Mn<sub>13</sub>Al<sub>4</sub>Ge<sub>2</sub>Sb<sub>2</sub>O<sub>28</sub> in C2/m by r²SCAN+U (remark: the magnetic order is undecided) -> magnetic moment per atom 0.1 Bohr magnetons per atom
Rh2O3(II)-type In<sub>2</sub>O<sub>3</sub> (211) by r2SCAN meta-GGA -> surface formation energy 1.4 J/m^2
CaBe<sub>15</sub>Se<sub>8</sub>S<sub>8</sub> in Fmm2 by r²SCANh -> theoretical bandgap energy 3.4 eV
Sr<sub>3</sub>Sc<sub>2</sub>O<sub>6</sub> in I4/mmm by r2SCAN meta-GGA -> E<sub>form</sub> -3.4 eV atom⁻¹
PbMgGa<sub>2</sub>N<sub>4</sub> in I-42m by r2SCAN meta-GGA -> E<sub>form</sub> -0.3 eV atom⁻¹
Cd4ZnSe5 in R3m by r²SCAN+rVV10 -> calculated density 5.56 g/cm^3, ΔE vs. competing phases 18 meV per atom, E<sub>coh</sub> per atom 2.78 eV atom⁻¹
Ag₈Cd₄ReS₄Se₁₂Sn₃ in #8 by r²SCAN+rVV10 -> largest atom-resolved magnetic moment 0.45 Bohr magnetons, saturation magnetization 0.00 T, energy advantage of parallel spin alignment over the best alternative arrangement -7 meV per magnetic atom
Eu2Br5 in P21/m by r²SCAN+rVV10 -> E<sub>form</sub> -2.1 eV atom⁻¹
Al<sub>4</sub>TiO<sub>8</sub> in C2/m by the study of doping limits (r²SCAN, against HSE06's band edges) -> n-type dopability limit below the conduction-band minimum (CBM) 0.05 eV, p-type dopability limit above the valence band edge 2.01 eV
Ag2HgSnS4 in I-42m, (001) surface by r2SCAN meta-GGA -> surface formation energy 0.3 J/m^2
ScMg<sub>2</sub>Au<sub>3</sub> (10-13) in P-3m1 by r2SCAN meta-GGA -> work function Φ 3.9 eV
Sr<sub>2</sub>Ti<sub>6</sub>O<sub>11</sub>N<sub>2</sub> in C2/m by the study of doping limits (r²SCAN, against HSE06's band edges) -> p-type dopability limit above the valence band edge 2.74 eV, n-type dopability limit below the conduction-band minimum (CBM) 0.44 eV, minimum of the electron and hole doping limits 0.44 eV
CaB<sub>4</sub> in P4/mbm by r2SCAN meta-GGA -> E<sub>form</sub> -0.5 eV atom⁻¹
CaMg2As2 in P-3m1, (10-12) surface by r²SCAN+rVV10 -> surface formation energy 0.9 J/m^2
Y<sub>3</sub>C<sub>2</sub> in P-3m1 by rev-vdW-DF2 -> E<sub>form</sub> -0.4 eV atom⁻¹
Hg<sub>2</sub>CdSe<sub>2</sub>S in Cmc2<sub>1</sub> by HSE06 hybrid DFT -> theoretical smallest direct gap 0.62 eV